Relaxed structures from a DFT study of CH3CH2OH adsorbed on Ru(0001) precovered with 2.9 CH2CHCH2 per nm²

They can include metastable forms and reference structures, such as a clean host or a free molecule. Learned potentials proposed many of the starting structures, and made any amorphous part.

A slab (C11H21ORu64), relaxed in rev-vdW-DF2 with the first 32 atoms held:
97
Lattice="10.8425 0 0 -5.4212 9.3898 0 0 0 25" pbc="T T F"
Ru 0 1.565 6
Ru 2.711 1.565 6
Ru 5.421 1.565 6
Ru 8.132 1.565 6
Ru -1.355 3.912 6
Ru 1.355 3.912 6
Ru 4.066 3.912 6
Ru 6.777 3.912 6
Ru -2.711 6.26 6
Ru 0 6.26 6
Ru 2.711 6.26 6
Ru 5.421 6.26 6
Ru -4.066 8.607 6
Ru -1.355 8.607 6
Ru 1.355 8.607 6
Ru 4.066 8.607 6
Ru 1.355 0.783 8.138
Ru 4.066 0.783 8.138
Ru 6.777 0.783 8.138
Ru 9.487 0.783 8.138
Ru 0 3.13 8.138
Ru 2.711 3.13 8.138
Ru 5.421 3.13 8.138
Ru 8.132 3.13 8.138
Ru -1.355 5.477 8.138
Ru 1.355 5.477 8.138
Ru 4.066 5.477 8.138
Ru 6.777 5.477 8.138
Ru -2.711 7.825 8.138
Ru 0 7.825 8.138
Ru 2.711 7.825 8.138
Ru 5.421 7.825 8.138
Ru -2.704 6.261 10.24
Ru 0.006 1.573 10.266
Ru 2.709 1.56 10.268
Ru 5.435 1.566 10.272
Ru 8.133 1.553 10.275
Ru -1.33 3.911 10.273
Ru 1.356 3.906 10.251
Ru 4.073 3.907 10.262
Ru 6.781 3.903 10.28
Ru 0.019 6.25 10.258
Ru 2.735 6.255 10.268
Ru 5.422 6.255 10.287
Ru -4.066 8.608 10.266
Ru -1.35 8.604 10.257
Ru 1.363 8.6 10.279
Ru 4.077 8.603 10.26
Ru 4.084 0.729 12.301
Ru 6.776 0.738 12.325
Ru 9.466 0.752 12.321
Ru 2.681 3.119 12.328
Ru 8.153 3.089 12.328
Ru 1.351 5.501 12.303
Ru 6.811 5.489 12.322
Ru -2.683 7.828 12.301
Ru 0.018 7.831 12.307
Ru 2.679 7.817 12.316
Ru 1.378 0.79 12.385
Ru -0.058 3.148 12.394
Ru 5.412 3.08 12.389
Ru -1.347 5.527 12.399
Ru 4.058 5.46 12.369
Ru 5.427 7.809 12.371
C -1.333 3.419 14.227
H 8.438 3.013 14.304
H 3.039 3.167 14.327
C 4.037 3.706 14.299
C -2.425 5.73 14.319
C 0.081 0.063 14.364
H 9.963 0.638 14.417
H 7.411 5.241 14.406
C 5.182 2.879 14.548
C -1.283 4.863 14.48
C 3.979 5.133 14.508
C 5.367 8.029 14.517
C 1.293 0.805 14.557
H -0.682 8.761 14.634
H 4.99 1.842 14.843
H -2.378 6.705 14.819
H 1.191 1.839 14.902
H -0.762 2.784 14.924
H 3.024 5.523 14.882
H 4.384 7.696 14.863
H 2.131 0.268 15.017
H -0.422 5.254 15.031
H 4.849 5.559 15.019
H 6.204 7.518 15.011
H 6.016 3.341 15.088
H 7.148 0.372 15.219
H 0.921 7.41 15.473
O -0.773 8.629 15.612
C 0.503 8.211 16.116
C 1.499 9.357 16.221
H 2.445 9.007 16.667
H 6.517 0.779 16.845
H 0.304 7.777 17.108

A slab (C11H21ORu64), relaxed in rev-vdW-DF2 with the first 32 atoms held:
97
Lattice="10.8425 0 0 -5.4212 9.3898 0 0 0 25" pbc="T T F"
Ru 0 1.565 6
Ru 2.711 1.565 6
Ru 5.421 1.565 6
Ru 8.132 1.565 6
Ru -1.355 3.912 6
Ru 1.355 3.912 6
Ru 4.066 3.912 6
Ru 6.777 3.912 6
Ru -2.711 6.26 6
Ru 0 6.26 6
Ru 2.711 6.26 6
Ru 5.421 6.26 6
Ru -4.066 8.607 6
Ru -1.355 8.607 6
Ru 1.355 8.607 6
Ru 4.066 8.607 6
Ru 1.355 0.783 8.138
Ru 4.066 0.783 8.138
Ru 6.777 0.783 8.138
Ru 9.487 0.783 8.138
Ru 0 3.13 8.138
Ru 2.711 3.13 8.138
Ru 5.421 3.13 8.138
Ru 8.132 3.13 8.138
Ru -1.355 5.477 8.138
Ru 1.355 5.477 8.138
Ru 4.066 5.477 8.138
Ru 6.777 5.477 8.138
Ru -2.711 7.825 8.138
Ru 0 7.825 8.138
Ru 2.711 7.825 8.138
Ru 5.421 7.825 8.138
Ru 0.006 6.262 10.227
Ru 1.364 8.607 10.25
Ru -0.004 1.552 10.283
Ru 2.725 1.57 10.271
Ru 5.421 1.567 10.299
Ru 8.135 1.555 10.259
Ru -1.351 3.897 10.256
Ru 1.383 3.913 10.272
Ru 4.078 3.903 10.265
Ru 6.79 3.905 10.286
Ru -2.706 6.255 10.288
Ru 2.723 6.255 10.275
Ru 5.436 6.251 10.261
Ru -4.053 8.601 10.259
Ru -1.354 8.604 10.267
Ru 4.067 8.601 10.263
Ru 1.353 0.748 12.308
Ru 6.784 0.792 12.328
Ru 0.023 3.097 12.318
Ru 8.134 3.139 12.306
Ru -1.351 5.452 12.332
Ru 4.098 5.486 12.306
Ru 6.787 5.468 12.323
Ru 0.008 7.818 12.293
Ru 5.422 7.784 12.299
Ru 4.09 0.764 12.37
Ru 9.505 0.78 12.388
Ru 2.651 3.143 12.384
Ru 5.432 3.156 12.37
Ru 1.349 5.5 12.381
Ru -2.715 7.797 12.39
Ru 2.731 7.806 12.385
C 1.362 3.419 14.231
H 0.322 2.966 14.325
H -0.825 5.146 14.347
C 0.165 5.68 14.251
C 8.234 0.017 14.39
H 1.762 0.513 14.41
H 6.682 2.745 14.437
C -2.716 9.3 14.361
H 7.248 0.537 14.462
C 3.938 0.639 14.522
C 1.345 4.869 14.46
C 2.782 7.977 14.541
C 9.406 0.83 14.553
C -2.87 7.884 14.553
O 5.824 3.112 14.779
H 0.137 6.655 14.752
H 3.875 1.665 14.892
H 9.24 1.861 14.885
H 1.992 2.822 14.91
H 6.717 5.003 14.86
H -3.863 7.541 14.865
H 4.761 0.074 14.98
H 10.264 0.343 15.032
H 4.263 5.249 14.982
H 2.163 5.303 15.04
H 3.688 7.534 14.97
H 1.861 7.57 14.966
H -2.048 7.364 15.058
C 6.118 4.324 15.508
C 4.814 4.97 15.898
H 6.73 4.064 16.39
H 4.191 4.283 16.492
H 4.995 5.882 16.486

A slab (C11H21ORu64), relaxed in rev-vdW-DF2 with the first 32 atoms held:
97
Lattice="10.8425 0 0 -5.4212 9.3898 0 0 0 25" pbc="T T F"
Ru 0 1.565 6
Ru 2.711 1.565 6
Ru 5.421 1.565 6
Ru 8.132 1.565 6
Ru -1.355 3.912 6
Ru 1.355 3.912 6
Ru 4.066 3.912 6
Ru 6.777 3.912 6
Ru -2.711 6.26 6
Ru 0 6.26 6
Ru 2.711 6.26 6
Ru 5.421 6.26 6
Ru -4.066 8.607 6
Ru -1.355 8.607 6
Ru 1.355 8.607 6
Ru 4.066 8.607 6
Ru 1.355 0.783 8.138
Ru 4.066 0.783 8.138
Ru 6.777 0.783 8.138
Ru 9.487 0.783 8.138
Ru 0 3.13 8.138
Ru 2.711 3.13 8.138
Ru 5.421 3.13 8.138
Ru 8.132 3.13 8.138
Ru -1.355 5.477 8.138
Ru 1.355 5.477 8.138
Ru 4.066 5.477 8.138
Ru 6.777 5.477 8.138
Ru -2.711 7.825 8.138
Ru 0 7.825 8.138
Ru 2.711 7.825 8.138
Ru 5.421 7.825 8.138
Ru 5.431 1.562 10.248
Ru 2.728 6.254 10.244
Ru -1.355 8.606 10.23
Ru 0.013 1.556 10.259
Ru 2.711 1.562 10.269
Ru 8.134 1.558 10.267
Ru -1.359 3.901 10.284
Ru 1.366 3.917 10.269
Ru 4.067 3.908 10.283
Ru 6.782 3.905 10.265
Ru -2.703 6.247 10.265
Ru 0.025 6.26 10.27
Ru 5.434 6.254 10.289
Ru -4.063 8.6 10.302
Ru 1.368 8.605 10.268
Ru 4.08 8.599 10.272
Ru 4.077 0.775 12.29
Ru 9.487 0.759 12.3
Ru -0.002 3.096 12.305
Ru 5.419 3.152 12.327
Ru -1.325 5.447 12.319
Ru 4.061 5.478 12.317
Ru 6.757 5.476 12.312
Ru -2.688 7.809 12.33
Ru 2.728 7.806 12.304
Ru 1.37 0.762 12.379
Ru 6.8 0.766 12.377
Ru 2.74 3.129 12.383
Ru 8.153 3.129 12.391
Ru 1.312 5.496 12.389
Ru 0.001 7.849 12.384
Ru 5.426 7.801 12.371
C 0.06 5.753 14.231
H -0.996 5.329 14.311
C -1.115 8.019 14.285
C 1.442 2.333 14.383
C 6.921 2.39 14.401
H 0.49 2.914 14.442
H -2.101 7.489 14.38
C 1.319 0.907 14.536
C 6.88 0.956 14.53
H 5.948 2.931 14.479
C 2.662 3.076 14.55
H 4.303 7.095 14.474
C 0.066 7.204 14.463
C 8.103 3.184 14.56
O 5.099 7.624 14.745
H 6.478 6.06 14.84
H -1.137 8.996 14.78
H 0.347 0.531 14.869
H 7.785 0.496 14.95
H 2.578 4.105 14.911
H 7.958 4.214 14.901
H 0.656 5.143 14.928
H 2.168 0.404 15.014
H 5.959 0.554 14.962
H 3.498 2.524 14.998
H 8.965 2.682 15.017
H 0.912 7.628 15.013
C 5.972 6.776 15.524
H -4.104 7.449 15.938
H 4.47 5.357 16.158
C 5.212 6.038 16.606
H 5.905 5.43 17.207
H 4.69 6.737 17.274

A slab (C11H21ORu64), relaxed in rev-vdW-DF2 with the first 32 atoms held:
97
Lattice="10.8425 0 0 -5.4212 9.3898 0 0 0 25" pbc="T T F"
Ru 0 1.565 6
Ru 2.711 1.565 6
Ru 5.421 1.565 6
Ru 8.132 1.565 6
Ru -1.355 3.912 6
Ru 1.355 3.912 6
Ru 4.066 3.912 6
Ru 6.777 3.912 6
Ru -2.711 6.26 6
Ru 0 6.26 6
Ru 2.711 6.26 6
Ru 5.421 6.26 6
Ru -4.066 8.607 6
Ru -1.355 8.607 6
Ru 1.355 8.607 6
Ru 4.066 8.607 6
Ru 1.355 0.783 8.138
Ru 4.066 0.783 8.138
Ru 6.777 0.783 8.138
Ru 9.487 0.783 8.138
Ru 0 3.13 8.138
Ru 2.711 3.13 8.138
Ru 5.421 3.13 8.138
Ru 8.132 3.13 8.138
Ru -1.355 5.477 8.138
Ru 1.355 5.477 8.138
Ru 4.066 5.477 8.138
Ru 6.777 5.477 8.138
Ru -2.711 7.825 8.138
Ru 0 7.825 8.138
Ru 2.711 7.825 8.138
Ru 5.421 7.825 8.138
Ru -4.07 8.593 10.236
Ru 8.136 1.55 10.262
Ru 0.002 1.569 10.258
Ru 2.704 1.577 10.271
Ru 5.442 1.565 10.254
Ru -1.346 3.918 10.255
Ru 1.365 3.915 10.28
Ru 4.061 3.907 10.287
Ru 6.774 3.912 10.257
Ru -2.713 6.251 10.274
Ru 0.021 6.265 10.269
Ru 2.712 6.252 10.271
Ru 5.43 6.252 10.278
Ru -1.339 8.605 10.275
Ru 1.363 8.595 10.262
Ru 4.08 8.605 10.277
Ru 9.478 0.742 12.308
Ru 4.101 0.828 12.325
Ru 6.783 0.791 12.307
Ru -0.016 3.124 12.314
Ru 5.454 3.13 12.301
Ru -1.394 5.52 12.313
Ru -2.739 7.848 12.316
Ru 2.738 7.847 12.332
Ru 5.423 7.822 12.31
Ru 1.322 0.756 12.403
Ru 2.747 3.074 12.388
Ru 8.155 3.083 12.386
Ru 1.353 5.449 12.383
Ru 4.091 5.461 12.355
Ru 6.847 5.461 12.389
Ru 0.009 7.854 12.377
C 3.145 1.826 14.228
C -2.693 5.109 14.238
H 4.037 1.123 14.334
C -1.556 2.829 14.278
H -1.649 5.547 14.332
C -3.709 9.107 14.318
H -0.556 3.332 14.37
H 5.178 6.29 14.378
C 1.34 7.035 14.353
H 2.355 7.506 14.418
H -2.775 8.495 14.41
C 1.867 1.145 14.47
C 8.13 3.663 14.489
C 1.305 5.607 14.538
C 0.215 7.917 14.529
H 9.281 1.838 14.75
O 4.36 5.868 14.76
H -4.565 8.641 14.82
H 3.385 2.672 14.886
H 2.218 5.147 14.912
H -3.312 5.736 14.896
H 0.457 8.937 14.851
H 1.103 1.686 15.037
H 7.292 3.241 15.049
H 0.396 5.214 15.007
H -0.658 7.497 15.045
H 5.406 4.134 15.265
C 4.75 4.885 15.74
H 3.819 4.379 16.036
H 6.327 6.061 16.67
C 5.4 5.535 16.947
H 4.717 6.263 17.408
H 5.659 4.773 17.697

A slab (C11H21ORu64), relaxed in rev-vdW-DF2 with the first 32 atoms held:
97
Lattice="10.8425 0 0 -5.4212 9.3898 0 0 0 25" pbc="T T F"
Ru 0 1.565 6
Ru 2.711 1.565 6
Ru 5.421 1.565 6
Ru 8.132 1.565 6
Ru -1.355 3.912 6
Ru 1.355 3.912 6
Ru 4.066 3.912 6
Ru 6.777 3.912 6
Ru -2.711 6.26 6
Ru 0 6.26 6
Ru 2.711 6.26 6
Ru 5.421 6.26 6
Ru -4.066 8.607 6
Ru -1.355 8.607 6
Ru 1.355 8.607 6
Ru 4.066 8.607 6
Ru 1.355 0.783 8.138
Ru 4.066 0.783 8.138
Ru 6.777 0.783 8.138
Ru 9.487 0.783 8.138
Ru 0 3.13 8.138
Ru 2.711 3.13 8.138
Ru 5.421 3.13 8.138
Ru 8.132 3.13 8.138
Ru -1.355 5.477 8.138
Ru 1.355 5.477 8.138
Ru 4.066 5.477 8.138
Ru 6.777 5.477 8.138
Ru -2.711 7.825 8.138
Ru 0 7.825 8.138
Ru 2.711 7.825 8.138
Ru 5.421 7.825 8.138
Ru 0.005 1.557 10.224
Ru 2.719 1.564 10.255
Ru 5.426 1.565 10.257
Ru 8.134 1.563 10.259
Ru -1.342 3.908 10.278
Ru 1.36 3.908 10.271
Ru 4.068 3.917 10.252
Ru 6.774 3.895 10.28
Ru -2.705 6.262 10.262
Ru 0.008 6.267 10.275
Ru 2.713 6.269 10.262
Ru 5.431 6.265 10.267
Ru -4.06 8.607 10.272
Ru -1.345 8.603 10.287
Ru 1.365 8.607 10.286
Ru 4.073 8.595 10.281
Ru 1.37 0.808 12.305
Ru 4.069 0.79 12.306
Ru 6.775 0.793 12.309
Ru 9.477 0.779 12.329
Ru -1.33 5.478 12.303
Ru 1.354 5.502 12.302
Ru 4.033 5.495 12.319
Ru 6.783 5.48 12.31
Ru 2.714 7.813 12.316
Ru -0.007 3.124 12.399
Ru 2.71 3.134 12.377
Ru 5.427 3.119 12.388
Ru 8.149 3.175 12.357
Ru -2.699 7.843 12.365
Ru 0.039 7.845 12.379
Ru 5.406 7.826 12.398
C -0.286 1.826 14.176
H 9.711 1.062 14.281
C 6.665 7.02 14.336
C 8.695 3.5 14.441
C 4.079 3.848 14.378
H 4.091 4.965 14.431
H 6.639 5.899 14.383
C -0.708 3.177 14.471
C 2.791 3.233 14.539
C -2.877 7.622 14.512
C 5.337 3.183 14.557
C 5.412 7.686 14.564
H 0.624 1.438 14.662
O 0.102 7.859 14.712
H -2.362 4.501 14.848
H 8.053 2.755 14.941
H 6.163 3.786 14.937
H 1.992 3.894 14.888
H -2.089 6.95 14.868
H 4.576 7.071 14.907
H 2.094 7.438 14.872
H -0.432 8.658 14.892
H 7.294 0.532 15.012
H 2.793 2.245 15.015
H 5.286 2.186 15.008
H -2.881 8.594 15.026
H -0.037 3.821 15.051
H 5.468 8.658 15.066
C 1.315 7.899 15.508
C 1.696 9.305 15.912
H 1.156 7.25 16.387
H 6.333 0.39 16.524
H 2.624 9.291 16.505
